Calculated properties

At the GGA-PBEsol level, MnCoSn₂ (P2/m) shows a density of states within about 0.4 eV of the Fermi level of 0.736 states/eV per atom, a spin polarisation near the Fermi level of -34.28 % and a largest spin moment on one atom of 2.725 μB.
According to optB88-vdW, Pb2Si4C3Ge3 (P3m1) has a density of states within about 0.4 eV of the Fermi level of 0.194 states/eV per atom.
According to GGA-PBE, HfTi₅Si₆ (Pmmm) (at a pressure of 10 GPa) has a density of states within about 0.4 eV of the Fermi level of 0.539 states/eV per atom.
At the optB88-vdW level, HfZrN (Pm) (+0.75% biaxial strain in the (001) plane) shows a density of states within about 0.4 eV of the Fermi level of 0.513 states/eV per atom.